Simulation summary

## NaCr5Te6Se2 (space group C2/m)
r2SCAN results
density: 5.61 g/cm³
energy above competing phases: 11 meV/atom
cohesive energy: 3.29 eV/atom
states at Fermi level: 0.04 per eV per atom

## NaVWCl6 (space group P312)
r2SCAN+U results
largest atomic moment: 2.42 μB
magnetisation: 0.00 T